FeGa2GeO6 (C2/c, No. 15) by r2SCAN+U => magnetization M 0.0 Bohr magnetons per atom